Computed values

crystal, space group, case, theory, remark, result
Al2As2InP, P3m1, under uniaxial strain of +1% in the [0001] direction, PET-MAD-S 1.6 (machine-learned potential), -, ΔE vs. the undeformed cell 0.887 meV per atom; uniaxial stress σ (positive in tension) 1.205 GPa
PbGe8Si3, P3m1, at 4 GPa, DFT-LDA, without LO-TO splitting, top zone-centre optical mode 410 cm^-1